Simulation summary

When ZrMn2Zn3 (space group P4/mmm) is calculated with rev-vdW-DF2+SOC (remark: not the ground state), the net magnetic moment μ is 0.99 μB per atom.
We ran DFT-PBEsol on Fe3Si (space group Fm-3m, No. 225) (FM) and found that its net magnetic moment μ is 1.21 μB per atom. When Fe3Si (D0_3 (AlFe3 type), Fm-3m) is measured, the saturation moment per atom is 1.21 μB (6.5 K).
When Pb2Cr3As2O2 (space group I-4m2) (-2% biaxial strain in the (001) plane) is calculated with DFT-HSE06 (remark: doubtful), the net magnetic moment μ is 0.40 μB per atom.
When CuKS3U (space group Cmcm, No. 63) (+1.5% axial strain in the [001] direction) is calculated with PBEsol+SOC, the net magnetic moment μ is 0.28 μB per atom.
We ran DFT-PBEsol on Fe2O9RuSr3 (space group P4/mmm, No. 123) and found that its net magnetic moment μ is 0.50 μB per atom.
We ran DFT (LDA) on CuTe2V (space group P2_1/m, No. 11) (AFM ↑↓↑↓) and found that its net magnetic moment μ is 0.00 μB per atom.
When NiPd4Ru (space group Amm2, No. 38) is calculated with vdW-DF2, the net magnetic moment μ is 0.60 μB per atom.
We ran DFT-PBEsol on C5Si3TiV (space group P3m1, No. 156) (in the unit cell of TiSi3TaC5) and found that its net magnetic moment μ is 0.03 μB per atom.
We ran DFT-HSE06 on Cs2CrF5 (space group P4/mmm) and found that its net magnetic moment μ is 0.00 μB per atom.
When Co3Ni4 (space group R3, No. 146) is calculated with DFT-PBEsol, the net magnetic moment μ is 1.04 μB per atom.
We ran DFT-PBEsol on BaLaMn2S5 (space group P4/mmm, No. 123) (biaxially strained by +1.5% in the (001) plane, cell otherwise fixed) and found that its net magnetic moment μ is 0.97 μB per atom.
When Heusler MnCo2Si (space group Fm-3m) is calculated with PBEsol+SOC, the net magnetic moment μ is 1.25 μB per atom. When it is measured, the saturation moment per atom is 1.27 μB (full-Heusler, bulk).